First-principles data

SiH2(NHtBu)2 adsorbed on a free monolayer of h-BN, coverage 0.74 per nm², intact; r2SCAN+rVV10; shortest nonbonded distance from adsorbate H to surface B 2.67 Å; largest change in Si-N bond length on adsorption -0.011 Å